Calculated properties

| Formula | Space group | Case | Functional | Remark | Result |
|---|---|---|---|---|---|
| NdCu2BS4 | P3_121 | temperature: 300 | Boltzmann equation in r2SCAN | - | r²SCAN-calculated mean κph at 300 K 2.4 W/m·K; r2SCAN BTE phonon thermal conductivity κph in the direction of poorest heat conduction at 300 K 2.30 W/m·K; κL anisotropy (max/min) at 300 K from the r²SCAN phonon BTE 1.07; mean fractional phonon linewidth ⟨Γ/ω⟩ at T = 300 K from r²SCAN 3.1 %; off-diagonal fraction κOD/κL at 300 K (BTE, r2SCAN) 10.26 % |
| Pb4Sb2Te | R-3m | - | DFT-r2SCAN | - | ρ_calc 8.37 g/cm^3; energy relative to the most stable decomposition products 2 meV per atom; total density of states (TDOS) at EF 0.03 per eV per atom |
| Sm2Au9Al3 | C2/c | - | the free ion's multiplets | - | theoretical free-ion effective moment per f ion at 300 K 1.6 μ_B |
| CrWO4 | P-42_1m | - | DFT-r2SCAN | - | Λ50 at 300 K (phonon BTE, r2SCAN) 105.7 nm; four-phonon scattering fraction for heat-carrying modes at 300 K from the Boltzmann transport equation with r2SCAN 1.9 % |
| Rb2GaAlSn4 | Cc | - | DFT-HSE06 | - | theoretical bandgap 0.7 eV |
| Cd2SbAs | Pca21 | - | DFT-HSE06 | - | theoretical direct gap Eg^dir 0.87 eV |
| InGe2Te | P-3m1 | - | r2SCAN with spin-orbit coupling | - | signed inversion gap at the r2SCAN level (positive if normal, negative if inverted) 0.22 eV |
| BaWO3F2 | P2_1 | - | DFT-r2SCAN | - | static dielectric constant 19 |
| Sr12Sn4OS15 | I-43m | - | DFT-HSE06 | with a line 83% as strong at 172 cm⁻¹ | frequency ω of the mode with the highest IR intensity at the HSE06 level 200 cm⁻¹ |
| CsMgH3 | Pmmn | temperature: 300 | Boltzmann equation in r2SCAN | - | lattice thermal conductivity (κxx + κyy + κzz)/3 at 300 K (r2SCAN, BTE) 2.40 W/m·K; lattice thermal conductivity along the least conductive direction at 300 K (r2SCAN) 1.99 W/m·K; r2SCAN anisotropy ratio (max/min) of the lattice thermal conductivity κL at 300 K 1.5; mean fractional phonon linewidth ⟨Γ/ω⟩ at T = 300 K from r²SCAN 3.1 %; off-diagonal fraction κOD/κL at 300 K (BTE, r2SCAN) 8.00 % |
| NbNOF6 | P4_2cm | - | DFT-HSE06 | - | theoretical direct gap Eg^dir 5.42 eV |
| In2MoO6 | Pbcn | - | DFT-r2SCAN | - | formation energy -1.9 eV atom⁻¹ |
| Mg2HgSe3 | Cc | (33-1) surface | r2SCAN+rVV10 | - | E_surf 0.5 J/m2 |
| GaGeP | P3m1 | temperature: 300 | DFT-r2SCAN | - | κL along c at 300 K (r2SCAN-BTE) 37.55 W/m·K; κL(isotopically pure)/κL(natural) − 1 (r2SCAN, 300 K) 10.8 % |
| LaSn6Ru3IrTe6 | R-3 | - | DFT-r2SCAN | - | formation energy -0.5 eV atom⁻¹ |
| Zr3BSe2 | P6_3/mmc | - | DFT-r2SCAN | - | formation energy -1.4 eV atom⁻¹ |